{"formula": "2H-WS₂ (space group P63/mmc) with F replacing 2.08% of the S atoms (7.7×10²⁰ cm⁻³)", "case": "bulk vdW solid, neutral dopant array, undoped-host lattice parameters from r2SCAN+rVV10, site point group m, SOC off", "xc": "TASK on r2SCAN+rVV10 geometries", "remark": "not checked against measurements; another form is close in energy, and other methods may prefer it", "F contribution to the conduction band minimum [%]": 0.5, "spin splitting at the bottom of the conduction band (E_minority − E_majority) [eV]": -0.007}